Computed values

formula	space group	system	method	ionization potential [eV]	measured
CsCdAlAs2 (100) surface	Pnma	-	r2SCAN+rVV10	2.5	-
NaCaMgSbO (001) surface	Pmmm	-	r2SCAN+rVV10	3.9	-
AlN (110) surface	F-43m	-	DFT-r2SCAN	5.8	AlN (P63mc): ionisation energy 9.5 eV (air-exposed epitaxial film, unchanged after sputter and anneal, synchrotron ARUPS)
As2O2S (010) surface	P21/c	-	r2SCAN+rVV10	6.2	-
CsRbCd2MnTe4 (100) surface	Ima2	-	r2SCAN+rVV10	2.9	-
Li3InBi2 (110) surface	I-42d	-	r2SCAN+rVV10	4.2	-
BaNiO3 (011) surface	Pnma	non-spin-polarized	DFT-r2SCAN	3.9	-
GaSb (100) surface	Pbam	-	r2SCAN+rVV10	4.7	GaSb (F-43m): ionisation energy 4.76 eV
delafossite CuRhO2 (01-12) surface	-	-	r2SCAN+rVV10	4.8	-
Cs3GaO3 (11-1) surface	P21/c	-	DFT-r2SCAN	2.5	-
BiCuO2 (001) surface	P21/m	-	r2SCAN+rVV10	4.4	-
BiThNSe2	P4/nmm	(001) surface	DFT-r2SCAN	5.2	-
PtHfS4	P2/m	(001) surface	r2SCAN+rVV10	6.4	-
Ag2Be17S18 (001) surface	P-421m	-	DFT-r2SCAN	2.9	-
CaCo2O4 (111) surface	P2/m	non-spin-polarized	r2SCAN+rVV10	3.8	-
MnGe3O8	Immm	(010) surface	DFT-r2SCAN	7.7	-
Be7SiN6 (010) surface	Pmm2	-	DFT-r2SCAN	5.6	-
(SF3)(BF4)	Pnma	(211) slab	r2SCAN+rVV10	8.6	-
Ba4MgGe2N6 (011) surface	Fddd	-	DFT-r2SCAN	2.3	-
HfAl4C4	P63mc	(10-10) surface	DFT-r2SCAN	4.2	-
Cs4BeSb2 (0001) surface	R-3m	-	r2SCAN+rVV10	2.2	-
CsGe7P15 (11-20) surface	R3m	-	r2SCAN+rVV10	4.7	-
ordered CdSb0.5As0.5 (100) surface	Pca21	-	r2SCAN+rVV10	4.7	-
ZrSi2O6	C2/c	(110) surface	DFT-r2SCAN	7.2	-
YSb3S6 (010) surface	Pmn21	-	DFT-r2SCAN	5.5	-
TlAgSc2Te4	Cmcm	(010) surface	DFT-r2SCAN	4.3	-
Tl2PdAs4Se6S2 (011) surface	P-1	-	r2SCAN+rVV10	5.4	-
Mg6Cd2SeS7	P3m1	(11-20) surface	DFT-r2SCAN	6.0	-
KGa5SnP6 (11-20) surface	P3m1	-	DFT-r2SCAN	3.9	-
Pb2Bi2Te2Se3 (0001) surface	P-3m1	-	r2SCAN+rVV10	5.6	-
MgSiAs2 (011) surface	C222	-	DFT-r2SCAN	5.3	-
ZnIn4ON4 (100) surface	Cmc21	-	r2SCAN+rVV10	5.5	-